Compound & Symmetry & System & Functional & Remark & Result \\
\hline
B-doped Σ9 (114)[1-10] symmetric tilt grain boundary in fcc Ir & - & solute coverage 0.8 atoms/nm² & RPBE & the same calculation in r2SCAN missed its lab check; a lower structure may exist & most negative segregation energy among the sites, from the most stable site in bulk Ir (negative = attractive) -1.56 eV \\
beta-Ga2O3 & C2/m & Sn on Ga's site next to a vacancy of O, on the Ga site with 6 O neighbours at a mean 2.00 Å and the O site with 4 Ga neighbours at a mean 2.01 Å, net spin 1 μB at charge +2 and 0 μB at charge +1, in a metastable form at charge +2 and +1 & DD-r2SCAN & one charge is never the lowest (negative U); the pair isn't bound at some charges; the host also self-traps holes; such barriers missed their lab check, and real ones can be far lower & E_b,p (classical, CC diagram, q = +1 before capture) 0.76 eV; Marcus-theory energy barrier to hole capture, initial charge +1 0.73 eV \\
interstitial Co in amorphous Si4O5N2 & - & cell average, taking the minimum-energy configuration from each cell & r2SCAN+rVV10 on r2SCAN geometries & not checked against measurements; a learned potential made the glass; charge or spin leaves the guest in some cells; inside a band & transition level ε(3+/2+) measured from the VBM -1.16 eV \\
clean cobalt (0001) surface & - & ordered monolayer of the alkyne C8H6 (R-C≡CH → RCC* + ½ H2, R = phenyl) & optB88-vdW on rev-vdW-DF2 geometries & this kind of calculation missed its lab check & grafting density σ with minimum energy per molecule (σ = 3.17, 3.81 or 4.76) 3.17 molecules/nm² \\
amorphous indium gallium zinc oxide (In:Ga:Zn = 4:1:1 in atomic ratio) with interstitial hydrogen & - & structure 3, 174 atoms per cell, E_F = E_C, μ = ½E(H2) & HISS & a learned potential made the glass; not checked against measurements & minimum formation energy among the sites for charge +1 -1.02 eV \\
tmm adsorbed on Hf/N-terminated HfN(100) & - & tmm: trimethylenemethane & rev-vdW-DF2 & this method missed its lab check & formation energy ΔE_f with respect to gaseous CH4 and H2 2.35 eV \\
reactant complex of the gas-phase ligand exchange MoO2(acac)2 + BH3 → MoH(O)2(acac) + BH2OC(CH3)(CHC(CH3)(O)) & - & singlet; acac: acetylacetonate & PW6B95-D3(BJ)//ωB97X-D3(BJ) & not checked against measurements & relative enthalpy ΔH at 298 K (isolated reactants taken as zero) -88.9 kJ mol⁻¹ \\
amorphous In-Ga-Zn-O (In:Ga:Zn = 1:4:1) & - & O atom (bonded to 1 In and 2 Ga at 1.82 to 2.16 Å), quenched sample no. 7, free of defects & r2SCAN with semicore states & such values missed their lab check; a learned potential made the glass & NQCC C_Q for ¹⁷O 4.96 MHz \\
4H-SiC & P63mc & interstitial Ir, 4H polytype, charge +2, spin 1/2, about Cs symmetry, nucleus: Ir with 6 C at 2.17 to 2.36 Å and 5 Si at 2.18 to 2.63 Å, part of the defect and with the most spin & HSE06 hybrid DFT & transition-metal guests' couplings missed their lab check; this charge is never the stable one; sensitive to the k-mesh; much of the isotropic part may be the PAW potential's error; the PAW potential made test molecules' isotropic parts too large; the orbital term is left out, and may be large; the isotropic part lacks core polarization; in a test radical the isotropic part was over 25% off the all-electron value & isotropic ¹⁹³Ir hyperfine coupling a -47.2 MHz \\
TaN(100) (cubic, clean, distorted) & - & N atom (bonded to 2 N, and to Ta of the surface) of intact adsorbed benzotriazole, adsorbed at an areal density of 0.65/nm² & RPBE ΔSCF on r2SCAN+rVV10 geometries & not checked against measurements; the thin slab distorts; the surface is metastable, as it has a lower form; the slab is probably too thin, so it may be 0.4 eV off & core-level N 1s binding-energy shift (relative to N bonded to 2 N in gaseous benzotriazole, after adding the adsorbate-free surface's work function) -3.66 eV \\
InGaZnO4 (R3m) with Pb on 6.25% of the Zn sites (7.7×10²⁰ cm⁻³) & - & crystal with Ga and Zn in separate layers, periodic array of neutral dopants, at the undoped r2SCAN lattice, site symmetry m, no spin-orbit coupling & TASK on r2SCAN geometries & not checked against measurements & calculated first moment of the Pb s gap-state energy referenced to the VBM 1.30 eV; calculated Pb-s impurity band bottom relative to E_V 1.21 eV; calculated upper edge of the Pb s impurity band in the gap, above the VBM 1.32 eV; degree of filling of the Pb s level within the gap 100 %; Pb share of the in-gap Pb s level 29 % \\
the aqueous reaction HOCl + GeH(OH)2(GeH3) → HCl + GeH(OH)2(OGeH3) & - & undissociated molecules at 1 mol/L in pure water, no explicit solvent & LC-ωPBE-D3(BJ)/SMD//B3LYP-D4 & checked against only a few measurements & free-energy change ΔG from reactants to products at 25 °C -292.0 kJ mol⁻¹ \\